Simulation summary

Q: What does ωB97M-V without VV10//ωB97X-D3(BJ) give for gaseous As(OH)(OiPr)2 (name: hydroxydiisopropoxyarsine) (remark: not checked against measurements)?
A: The rotationally averaged electronic polarisability in the static limit is 17.5 Å³.

Task: estimate the ωB97M-V without VV10//ωB97X-D3(BJ) result for gaseous V(NtBu)I3 (name: (tert-butylimido)triiodovanadium) (remark: not checked against measurements).
Answer: rotationally averaged electronic polarisability in the static limit 30.8 Å³